DFT results

Ga₂InSc₂N₅ (space group C2/m, monoclinic), in the unit cell of Sc₂InAl₂N₅ by HSE → calculated smallest direct gap 3.296 eV
SnSi₅ (space group I4̄m2, tetragonal), +1.5% strain applied along the [001] axis by GGA-PBEsol → volume 22.2 Å³ per atom